DFT results

compound & symmetry & theory & remark & ΔE$_{mix}$ vs. P42/mnm CdTe and P42/mnm HgTe [meV/atom] \\
\hline
Cd3HgTe4 & Amm2 & WC & doubtful: it includes the strain energy of another functional's geometry & 3.580 \\
CdHg$_{3}$Te$_{4}$ & Amm2, #38 & r2SCAN & - & 3.624 \\